Simulation summary

Task: estimate the HSE06-D3(BJ)//r2SCAN+rVV10 result for the reaction O-H* + Si2Cl6 → O-Si(SiCl3)Cl2* + HCl (first ligand exchange; SiCl3 = trichlorosilyl) on α-quartz SiO2(10-10) with 7.6 vicinal silanols per nm² (1.31 nm² surface cell).
Answer: calculated energy gap of the unreacted thin slab including surface states 7.55 eV, top of the slab's occupied states referenced to vacuum before the step -9.41 eV, slab LUMO energy relative to vacuum before the reaction step -1.87 eV, calculated energy gap of the reacted thin slab including surface states once any gaseous product has left 6.83 eV, highest occupied level of the slab relative to the vacuum level after the reaction and removal of any gaseous product -8.48 eV and slab LUMO energy relative to vacuum after the reaction step (any gaseous product removed) -1.65 eV

Task: estimate the HSE06-D3(BJ)//r2SCAN+rVV10 result for the etch step *PH2 + *PH → *P + PH3(g) (PH3 forming from PH2 and a neighbouring PH; once the site has reacted with 3 HCl) on (110) face of GaP with no preadsorbed species (1.25 nm² supercell) (remark: its k-points omit Γ, so the gap may be too wide; the product's form varies between like surfaces).
Answer: calculated thin-slab E_gap incl. surface states after reaction and desorption of any volatile product 2.21 eV, highest occupied energy level of the slab relative to vacuum after the reaction step and removal of any gaseous product -6.96 eV and lowest unoccupied energy level of the slab relative to vacuum after the reaction step and removal of any gaseous product -4.74 eV

Q: What does HSE06-D3(BJ)//r2SCAN+rVV10 give for the etch step CHF3(g) → CF2 (near the surface, with no covalent bond to it) + F (on 1 Al) + H (on 1 O) (CHF3 breaking its C-F bond) on bare amorphous Al2O3 (1.11 nm² cell) (remark: one patch of a glass that a learned potential made)?
A: The calculated E_gap (thin slab, incl. surface states, before reaction) is 5.36 eV, the highest occupied orbital energy of the initial slab on the absolute vacuum scale is -8.05 eV, the lowest unoccupied level of the slab relative to the vacuum level before reaction is -2.69 eV and the calculated gap between the highest occupied and lowest unoccupied levels of the thin slab with adsorbed products, including surface states is 5.09 eV.

Task: estimate the HSE06-D3(BJ)//r2SCAN+rVV10 result for the etch step (*N)2SiF2 + CHF3(g) → (*N)SiF3 + *N(CHF2) (CHF3 breaking the Si-N back bond; once the site has reacted with 1 HF; the site also has a dative bond to *NH2) on β-Si3N4(0001) with NH2 and NH coverages of 6.0 and 6.0 nm⁻² (1.50 nm² supercell).
Answer: calculated E_gap (thin slab, incl. surface states, before reaction) 4.39 eV, highest occupied orbital energy of the initial slab on the absolute vacuum scale -5.19 eV, lowest unoccupied level of the slab relative to the vacuum level before reaction -0.80 eV, calculated electronic gap of the thin slab model at the TS geometry, counting surface states 1.91 eV and calculated gap between the highest occupied and lowest unoccupied levels of the thin slab with adsorbed products, including surface states 4.65 eV

Task: estimate the HSE06-D3(BJ)//r2SCAN+rVV10 result for the etch step (*Ge)3GeH + MeOH(g) → (*Ge)3Ge(OCH3) + H2(g) (MeOH replacing H) on H-covered Ge(111) with one adatom bound to each topmost Ge (1.25 nm² supercell) (remark: its k-points omit Γ, so the gap may be too wide).
Answer: calculated E_gap (thin slab, incl. surface states, before reaction) 1.82 eV, highest occupied orbital energy of the initial slab on the absolute vacuum scale -4.87 eV, lowest unoccupied level of the slab relative to the vacuum level before reaction -3.05 eV, calculated electronic gap of the thin slab model at the TS geometry, counting surface states 1.82 eV, calculated thin-slab E_gap incl. surface states after reaction and desorption of any volatile product 1.82 eV and highest occupied energy level of the slab relative to vacuum after the reaction step and removal of any gaseous product -4.86 eV

Task: estimate the HSE06-D3(BJ)//r2SCAN+rVV10 result for the etch step (*Si)3SiBr + HCl(g) → (*Si)2SiBrCl + *SiH (HCl breaking the Si-Si back bond) on Si(111), with one H on each top Si atom (1.15 nm² cell) (remark: its k-points omit Γ, so the gap may be too wide).
Answer: calculated E_gap (thin slab, incl. surface states, before reaction) 1.85 eV, highest occupied orbital energy of the initial slab on the absolute vacuum scale -5.50 eV and lowest unoccupied level of the slab relative to the vacuum level before reaction -3.65 eV

Q: What does HSE06-D3(BJ)//r2SCAN+rVV10 give for the etch step (*Si)SiH3 → *SiH + SiH2(g) (SiH2 leaving; once the site has reacted with 2 H2) on H-terminated Si0.5Ge0.5(100)-(2×1) with one H per dimer atom (the Si whose bonds of 1.48 Å and 2.35 Å are severed, initially bonded to H (1.48, 1.48, 1.49 Å) and Si (2.35 Å), simulation cell of 1.22 nm²) (remark: its k-points omit Γ, so the gap may be too wide; may include the relief of strain in an etched pit; one random arrangement of the alloy)?
A: The calculated thin-slab E_gap incl. surface states after reaction and desorption of any volatile product is 2.23 eV, the highest occupied energy level of the slab relative to vacuum after the reaction step and removal of any gaseous product is -5.29 eV and the lowest unoccupied energy level of the slab relative to vacuum after the reaction step and removal of any gaseous product is -3.07 eV.

Task: estimate the HSE06-D3(BJ)//r2SCAN+rVV10 result for the reaction O-H* + HfCp(NMe2)3 → O-Hf(C5H5)(NMe2)2* + HNMe2 (first ligand exchange) on hydroxylated monoclinic ZrO2(-111) surface bearing 4.5 bridging OH per nm² (1.33 nm² surface cell).
Answer: calculated energy gap of the unreacted thin slab including surface states 5.54 eV, top of the slab's occupied states referenced to vacuum before the step -7.23 eV, slab LUMO energy relative to vacuum before the reaction step -1.69 eV, calculated E_gap (thin slab, incl. surface states, TS) 3.84 eV, calculated energy gap of the reacted thin slab including surface states once any gaseous product has left 3.48 eV and highest occupied level of the slab relative to the vacuum level after the reaction and removal of any gaseous product -5.20 eV